IrSn2 (space group Fm-3m), antimony substitutional on tin (Sb(Sn)), 25% Sb
functional: LAK
electronic DOS in a window of about ±0.4 eV centered on the Fermi energy: 0.249 states/eV per atom

RuSn2 (space group I4/mcm), arsenic substitutional on tin (As(Sn)), 6.25% As
functional: LAK
electronic DOS in a window of about ±0.4 eV centered on the Fermi energy: 0.514 states/eV per atom

Sn3Si5C4Ge4 (space group P3m1)
functional: optB88-vdW
electronic DOS in a window of about ±0.4 eV centered on the Fermi energy: 0.159 states/eV per atom

ZrTi3Si8 (space group Cm), neutral zirconium on the titanium site (Zr(Ti)) (site 1 of 2), 24-atom cell
functional: DFT (PBEsol)
electronic DOS in a window of about ±0.4 eV centered on the Fermi energy: 0.268 states/eV per atom